DFT results

When Ti4CrSi3 (space group I4/mcm) is calculated with DFT-r2SCAN, the volume is 15 Å³/atom. When Rb2HgPdCl6 (space group I4/mmm, tetragonal) is calculated with HSEsol, the volume is 29 Å³/atom.